At the HISS level, near-interface V_N, Si3N4 on the polar faces of GaN (0.8 Å inside GaN from its N-polar (000-1) interface with Si3N4 (interface 2), bonded to 3 Ga and 1 Si) (remark: one site in one model; a metastable level in HSE06; not converged with the cell's size; the same calculation in HSE06 missed its lab check) shows a (0/-1) charge transition level above the VBM of GaN of 2.16 eV.

According to HISS, the V_GaH_2 complex near the Al2O3/GaN(0001) interface (distance from interface 1 3.4 Å, within GaN, (0001) Ga-face in contact with Al2O3) (remark: one site in one model; a metastable level in HSE06; includes a wider rearrangement of the stack; the same calculation in HSE06 missed its lab check) has a (+4/+3) charge transition level above the VBM of GaN of 0.63 eV, a (+2/+1) charge transition level above the VBM of GaN of 2.20 eV and a (+1/0) charge transition level above the VBM of GaN of 1.28 eV.

According to r2SCAN, a Ga vacancy near the interface of SiO2 on GaN(1-100) (4.3 Å into the GaN from interface 2, at a site bonded to 4 N) (remark: one site in one model; the defect moves or rebonds away from this site; not converged with the cell's size; the same calculation in HSE06 missed its lab check) has a (+3/0) charge transition level above the VBM of GaN of 0.28 eV.

At the HSE06 level, an N vacancy near the interface of Al2SiO5 on GaN(0001) (0.8 Å into the GaN from interface 2, the N face, (000-1), of GaN against Al2SiO5, at a site bonded to 3 Ga + 1 Si) (remark: one site in one model; one charge is only metastable; includes a wider rearrangement of the stack; this method missed its lab check) shows a (+1/0) charge transition level above the VBM of GaN of 3.48 eV, a (+1/0) charge transition level below the CBM of GaN of -0.27 eV, a (+1/0) charge transition level above the a-Al2SiO5 VBM of 4.43 eV, a conduction band minimum of amorphous Al2SiO5 minus the (+1/0) charge transition level of 1.28 eV, a (+1/-1) charge transition level above the VBM of GaN of 3.41 eV and a (+1/-1) charge transition level below the CBM of GaN of -0.20 eV.

At the HSE06 level, interstitial hydrogen close to the interface between HfO2 and GaN(0001) (z = 1.0 Å into the a-HfO2 from interface 1, GaN Ga face (0001) against amorphous HfO2, coordination 1 O (q = +1) and 2 Hf (q = -1)) (remark: one site in one model; one charge is only metastable; the H stays a proton, with its electrons on the stack's own atoms; this method missed its lab check) shows a (+1/0) charge transition level above the VBM of GaN of 3.83 eV, a (+1/0) charge transition level below the CBM of GaN of -0.62 eV, a (+1/0) charge transition level above the a-HfO2 VBM of 4.83 eV and a conduction band minimum of amorphous HfO2 minus the (+1/0) charge transition level of 0.73 eV.